1. amorphous multicomponent oxide with In, Ga and Zn cations in a mole ratio of 4:1:1, Ga atom (bonded to 5 O; 3.93 Å from the defect) at interstitial H (charge -1; as a hydroxyl; nearest metals In at 2.4 Å, In at 2.5 Å, In at 2.8 Å, In at 2.9 Å and In at 2.9 Å): HSE06 on r2SCAN geometries (remark: such values missed their lab check; a learned potential made the glass; it may ionize in a larger cell; metals trap two of the electrons, and in HSE06 such forms are almost never as stable as charge +1; includes a lasting rearrangement of the glass; the sign means little, as η is near 1) quadrupole interaction constant C_Q of the ⁷¹Ga nucleus -16.8 MHz
2. InGaZnO4 in a low-density amorphous state at 5.53 g/cm³, Ga atom (bonded to 4 O; 2.51 Å from the defect) at an O vacancy holding two H (charge +2; as one H on metal and a hydroxyl; the missing O was bonded to 2 In and 1 Zn; nearest metals In at 2.1 Å, In at 2.1 Å, Zn at 2.6 Å, Zn at 3.6 Å and Zn at 3.6 Å): HSE06 on r2SCAN geometries (remark: such values missed their lab check; a learned potential made the glass) quadrupole interaction constant C_Q of the ⁷¹Ga nucleus -18.9 MHz
3. a-Ga2O3, Ga atom (bonded to 4 O at 1.83 to 1.85 Å), undefected host, quenched structure no. 2: r2SCAN with semicore states (remark: such values missed their lab check; a learned potential made the glass) quadrupole interaction constant C_Q of the ⁷¹Ga nucleus 13.7 MHz
4. amorphous multicomponent oxide with In, Ga and Zn cations in a mole ratio of 1:4:1, Ga atom (bonded to 6 O at 1.92 to 2.07 Å), undefected host, quenched structure no. 1: LAK on r2SCAN geometries (remark: such values missed their lab check; a learned potential made the glass) quadrupole interaction constant C_Q of the ⁷¹Ga nucleus -9.5 MHz
5. amorphous multicomponent oxide with In, Ga and Zn cations in a mole ratio of 3:2:1, Ga atom (bonded to 4 O; 2.87 Å from the defect) at interstitial H (charge -1; as H on metal; nearest metals Zn at 1.8 Å, In at 1.9 Å, Ga at 2.9 Å, Zn at 3.1 Å and In at 3.1 Å): HSE06 on r2SCAN geometries (remark: such values missed their lab check; a learned potential made the glass; usually not the lowest form at this charge) quadrupole interaction constant C_Q of the ⁷¹Ga nucleus 29.4 MHz
6. amorphous multicomponent oxide with In, Ga and Zn cations in a mole ratio of 2:2:1, Ga atom (bonded to 5 O; 3.23 Å from the defect) at interstitial H (charge +1; as a hydroxyl; nearest metals Zn at 2.3 Å, Zn at 2.5 Å, In at 2.7 Å, Ga at 2.9 Å and Ga at 3.0 Å): LAK on r2SCAN geometries (remark: such values missed their lab check; a learned potential made the glass; includes a lasting rearrangement of the glass) quadrupole interaction constant C_Q of the ⁷¹Ga nucleus 11.1 MHz
7. amorphous gallium-zinc oxide (1:1 Ga:Zn), Ga atom (bonded to 5 O; to 4 O without the defect; 3.72 Å from the defect) at interstitial H (charge -1; as H on metal; nearest metals Zn at 1.6 Å, Ga at 2.2 Å, Ga at 2.4 Å, Ga at 2.9 Å and Ga at 3.0 Å): r²SCAN (remark: such values missed their lab check; a learned potential made the glass; usually not the lowest form at this charge) quadrupole interaction constant C_Q of the ⁷¹Ga nucleus -10.8 MHz, asymmetry parameter η of the electric field gradient tensor 0.75
8. amorphous In-Ga oxide (In:Ga = 1:5), Ga atom (bonded to 4 O and 1 H; to 4 O without the defect; 1.99 Å from the defect) at an O vacancy holding two H (charge 0; as two H on metals; the missing O was bonded to 3 Ga; nearest metals Ga at 2.0 Å, Ga at 2.0 Å, Ga at 2.5 Å, Ga at 3.2 Å and Ga at 3.6 Å): LAK on r2SCAN geometries (remark: such values missed their lab check; a learned potential made the glass) quadrupole interaction constant C_Q of the ⁷¹Ga nucleus 15.3 MHz
9. amorphous multicomponent oxide with In, Ga and Zn cations in a mole ratio of 2:1:1, Ga atom (bonded to 4 O at 1.82 to 1.87 Å), undefected host, quenched structure no. 2: LAK on r2SCAN geometries (remark: such values missed their lab check; a learned potential made the glass) quadrupole interaction constant C_Q of the ⁷¹Ga nucleus -11.7 MHz
10. amorphous In-Ga-Zn oxide (In:Ga:Zn = 3:1:2), Ga atom (bonded to 4 O at 1.81 to 1.91 Å), defect-free, quenched sample 7: r2SCAN with semicore states (remark: such values missed their lab check; a learned potential made the glass) quadrupole interaction constant C_Q of the ⁷¹Ga nucleus 27.0 MHz
11. amorphous gallium-zinc oxide (5:1 Ga:Zn), Ga atom (bonded to 5 O; 3.98 Å from the defect) at an O vacancy holding one H (charge -1; as H on metal; the missing O was bonded to 3 Ga; nearest metals Ga at 1.5 Å, Ga at 1.7 Å, Ga at 2.1 Å, Ga at 3.2 Å and Ga at 3.4 Å): HSE06 on r2SCAN geometries (remark: such values missed their lab check; a learned potential made the glass; metals trap two of the electrons, and in HSE06 such forms are almost never as stable as charge +1) quadrupole interaction constant C_Q of the ⁷¹Ga nucleus 15.5 MHz
12. amorphous multicomponent oxide with In, Ga and Zn cations in a mole ratio of 4:2:3, Ga atom (bonded to 4 O; 3.39 Å from the defect) at an O vacancy holding two H (charge +2; as one H on metal and a hydroxyl; the missing O was bonded to 4 In; nearest metals In at 2.1 Å, In at 2.3 Å, In at 2.6 Å, In at 2.6 Å and In at 3.3 Å): LAK on r2SCAN geometries (remark: such values missed their lab check; a learned potential made the glass) quadrupole interaction constant C_Q of the ⁷¹Ga nucleus 15.4 MHz
13. amorphous multicomponent oxide with In, Ga and Zn cations in a mole ratio of 3:1:1, Ga atom (bonded to 4 O; 3.09 Å from the defect) at an O vacancy (charge +2; the missing O was bonded to 2 In and 2 Zn; nearest metals Zn at 2.2 Å, Zn at 2.7 Å, In at 2.9 Å, Ga at 3.1 Å and Ga at 3.1 Å): r²SCAN (remark: such values missed their lab check; a learned potential made the glass) quadrupole interaction constant C_Q of the ⁷¹Ga nucleus 7.3 MHz, asymmetry parameter η of the electric field gradient tensor 0.43
14. amorphous In-Ga-Zn oxide (In:Ga:Zn = 1:3:2), Ga atom (neighbours O at 1.83, 1.88 and 1.89 Å; H at 1.58 Å; nearest metal Ga at 2.99 Å; 1.58 Å from the defect) at an O vacancy holding two H (charge 0; as two H on metals; the missing O was bonded to 2 Ga and 1 Zn; nearest metals Ga at 1.7 Å, Zn at 2.0 Å, Ga at 2.0 Å, Ga at 3.1 Å and In at 3.4 Å): LAK on r2SCAN geometries (remark: such values missed their lab check; a learned potential made the glass) quadrupole interaction constant C_Q of the ⁷¹Ga nucleus 19.5 MHz, asymmetry parameter η of the electric field gradient tensor 0.82
15. amorphous multicomponent oxide with In, Ga and Zn cations in a mole ratio of 5:1:3, Ga atom (bonded to 5 O; 3.87 Å from the defect) at an O vacancy holding two H (charge 0; as two H on metals; the missing O was bonded to 3 In and 1 Zn; nearest metals In at 1.9 Å, In at 2.5 Å, In at 2.5 Å, Zn at 2.6 Å and In at 3.6 Å): HSE06 on r2SCAN geometries (remark: such values missed their lab check; a learned potential made the glass) quadrupole interaction constant C_Q of the ⁷¹Ga nucleus -18.5 MHz
16. amorphous multicomponent oxide with In, Ga and Zn cations in a mole ratio of 1:1:2, Ga atom (bonded to 5 O at 1.85 to 2.14 Å), undefected host, quenched structure no. 5: r2SCAN with semicore states (remark: such values missed their lab check; a learned potential made the glass) quadrupole interaction constant C_Q of the ⁷¹Ga nucleus -21.6 MHz